Computed values

DD-PBE0 on HSE06 geometries gives Ir_Al in 2H-aluminum nitride (charge 0, spin 1, about C3v symmetry, nucleus: Al with 4 N at 1.89 to 1.90 Å, 5.4 Å from the atom with the most spin, mean of 3 alike) an e²qQ/h of ²⁷Al of 1.84 MHz and a net spin within the atom's Voronoi cell of 0.001 electrons. PBEsol on HSE06 geometries gives Os_Al in alpha-alumina (charge -2, spin 1/2, about C1 symmetry, nucleus: Al with 6 O at 1.74 to 2.05 Å, 3.53 Å from the atom with the most spin) (remark: this charge is never the stable one) an e²qQ/h of ²⁷Al of -9.88 MHz and a net spin within the atom's Voronoi cell of 0.004 electrons.